{"formula": "a-In-Zn-O (cation ratio In:Zn = 1:5)", "case": "O atom (bonded to 4 Zn at 1.90 to 1.97 Å), defect-free, quenched sample 5", "xc": "LAK on r2SCAN geometries", "remark": "such values missed their lab check; a learned potential made the glass", "quadrupole coupling C_Q of ¹⁷O [MHz]": 1.50}